When BHOH adsorbed on Ru(0001) is calculated with rev-vdW-DF2 (remark: a bond is so stretched that an adsorbate may be little more than its pieces), the d_min(B–Ru), adsorbate B to surface Ru is 2.09 Å, the d_min(H–Ru), adsorbate H to surface Ru is 1.67 Å, the internal B-O bond length of the adsorbate is 1.36 Å and the internal O-H bond length of the adsorbate is 0.97 Å.